the H-transfer step from adsorbed CH3NCH2 to the Mo(111) surface, CH3NCH2* → CH3NCH* + H* was studied in RPBE//rev-vdW-DF2 (remark: not checked against measurements), where its reaction energy with each species adsorbed separately equals 0.03 eV.